{"formula": "Zn₂AgFe", "sg": "R3̄m, No. 166", "xc": "r2SCAN", "electronic density of states at the Fermi level N(EF) [per eV per atom]": 0.38}
{"formula": "AuAg₆F₁₂", "sg": "P1̄, No. 2", "xc": "r2SCAN", "formation energy per atom [eV per atom]": -1.25}
{"formula": "Ga₅NiZr", "sg": "P4/mmm, No. 123", "xc": "r2SCAN", "intraband plasma frequency [eV]": 5.56, "√⟨v_F²⟩ [×10⁵ m/s]": 7.35, "resistivity–mean free path product (ρλ) [×10⁻¹⁶ Ω m²]": 12.8, "minimum plasma energy ħω_p [eV]": 4.10, "maximum plasma energy ħω_p [eV]": 6.16, "ρλ product along the best axis [×10⁻¹⁶ Ω m²]": 10.9}
{"formula": "Cd₂Yb₃Li", "sg": "P3̄m1, No. 164", "xc": "r2SCAN", "ε″ (interband, 0.5 eV)": 86, "ε″ (interband, 0.75 eV)": 51, "ε″ (interband, 1 eV)": 29, "ε″ (interband, 1.25 eV)": 18, "ε″ (interband, 1.5 eV)": 12, "ε″ (interband, 2 eV)": 7.6}
{"formula": "FeVTa₆", "sg": "I4/mmm, No. 139", "xc": "r2SCAN", "magnitude of ms(V) with SOC [Bohr magnetons]": 1.03, "total spin magnetic moment with spin-orbit coupling [μB per formula unit]": 1.21}
{"formula": "Al₃Cu₂Sr₄", "sg": "C2/m, No. 12", "xc": "r2SCAN", "stiffness coefficient c11 [GPa]": 39.7, "stiffness coefficient c12 [GPa]": 23.9, "stiffness coefficient c13 [GPa]": 18.0, "stiffness coefficient c22 [GPa]": 68.6, "stiffness coefficient c23 [GPa]": 16.6, "stiffness coefficient c33 [GPa]": 44.0}
{"formula": "Hf3TiN", "sg": "C2/m", "xc": "r2SCAN", "CIE 1976 lightness": 77, "CIE a*": -1, "b* value": 1, "chroma C*": 1}
{"formula": "ZnCo₂Mo", "sg": "P4/mmm, No. 123", "xc": "r2SCAN", "CIE 1976 lightness": 80, "CIE a*": 1, "b* value": 1, "chroma C*": 2}
{"formula": "PdBaSi₂", "sg": "Pmmn, No. 59", "xc": "r2SCAN", "Ba 5p electron count per atom (filled states)": 6.0, "occupied Ba 5p band centre relative to EF [eV]": -13.60, "Pd 4d electron count per atom (filled states)": 9.3, "occupied Pd 4d band centre relative to EF [eV]": -4.13, "Si 3p electron count per atom (filled states)": 3.1, "occupied Si 3p band centre relative to EF [eV]": -3.13}
{"formula": "NiThSi", "sg": "I4₁md, No. 109", "xc": "r2SCAN", "ε″ (interband, 3 eV)": 14, "ε″ (interband, 5 eV)": 8.2}
{"formula": "AgPtS₂O₈", "sg": "C2/m, No. 12", "xc": "r2SCAN", "pressure coefficient of the band gap dE_g/dP [meV/GPa]": 24.4, "theoretical V(dE_g/dV) [eV]": -0.97, "theoretical dE_g^dir/d ln V [eV]": 0.15, "log-log slope of magnetic moment versus volume": -0.02, "incompressibility K [GPa]": 39.9}
{"formula": "Cd₂MgSc", "sg": "Fm3̄m, No. 225", "xc": "r2SCAN", "ε″ (interband, 3 eV)": 20, "ε″ (interband, 5 eV)": 7.3}
{"formula": "Rb₆OSe₂", "sg": "P3̄m1, No. 164", "xc": "r2SCAN+SOC", "valence-band spin splitting [meV]": 0.00, "valence-band spin-splitting coefficient α [eV Å]": 0.00, "SOC-induced conduction-band spin splitting [meV]": 0.00, "linear spin-splitting coefficient of the conduction band [eV Å]": 0.00}
{"formula": "LiTlZnSe2", "sg": "C2/m", "xc": "r2SCAN", "occupied Se 4p band centre relative to the VBM [eV]": -2.08}
{"formula": "filled skutterudite Ru₄BaSb₁₂", "xc": "r2SCAN", "remark": "metallic, and in good metals electrons carry most of the heat", "bulk modulus divided by modulus of rigidity": 1.75, "P-wave velocity VP [km/s]": 4.67, "transverse speed of sound [km/s]": 2.66, "mean acoustic wave velocity [km/s]": 2.96, "TD [K]": 304, "minimum lattice thermal conductivity κ_min [W/m-K]": 0.66}
{"formula": "Ag₂Cl₆F", "sg": "C2/c, No. 15", "xc": "r2SCAN+rVV10", "mean Bader atomic volume of silver [Å³]": 17.9, "mean Bader atomic volume of chlorine [Å³]": 28.1, "mean Bader atomic volume of fluorine [Å³]": 15.6}
{"formula": "AlRhRuTi", "sg": "F4̄3m, No. 216", "xc": "r2SCAN", "bulk modulus B [GPa]": 227}
{"formula": "La2Pd4GaAs3", "sg": "P-4m2", "xc": "r2SCAN", "Pd–As nearest-neighbor distance [angstrom]": 2.47, "Pd–Ga nearest-neighbor distance [angstrom]": 2.53, "La–As nearest-neighbor distance [angstrom]": 3.28}
{"formula": "Zn₂O₂F₄", "sg": "Cm, No. 8", "xc": "HSE06", "theoretical energy gap [eV]": 4.64}
{"formula": "InAg₅Sc₆", "sg": "Cmmm, No. 65", "xc": "r2SCAN", "absorption cross section per unit volume of a small sphere in water from 400 to 700 nm [μm²/μm³]": 24, "absorption cross section per unit volume of a small sphere in water from 700 to 1350 nm [μm²/μm³]": 11}
{"formula": "BaCoCO₃F₂", "sg": "P6₃, No. 173", "xc": "r2SCAN+U", "average cobalt spin moment with its induced spin polarisation included [Bohr magnetons]": 3}
{"formula": "AlFe₂CrC", "sg": "P4/mmm, No. 123", "xc": "r2SCAN", "main component Vzz of the EFG tensor at Al [×10²¹ V/m²]": 0.99, "EFG asymmetry parameter η at the Al site": 0.12, "magnitude of the Al quadrupole coupling constant [MHz]": 3.52, "Al NQR frequency ν_NQR (highest line) [MHz]": 1.05, "main component Vzz of the EFG tensor at C [×10²¹ V/m²]": -0.79, "EFG asymmetry parameter η at the C site": 0.39}
{"formula": "Pd₉ScLa₂", "sg": "P4/mmm, No. 123", "xc": "r2SCAN", "hyperbolic spectral bandwidth Δ(ħω) [eV]": 0.00, "mean imaginary dielectric constant ε₂ due to interband transitions at wavelengths of 800 to 2500 nm": 3.8}
{"formula": "Ga₃Ag₂Sc₃", "sg": "Cmcm, No. 63", "xc": "r2SCAN", "Ga 4p electron count per atom (filled states)": 2.7, "occupied Ga 4p band centre relative to EF [eV]": -2.46}